Crystal; Space group; Functional; Volume [Å³/atom]
Al3AsSb2; Pmm2, No. 25; PET-OMat-S+D3(BJ) (machine-learned potential); 27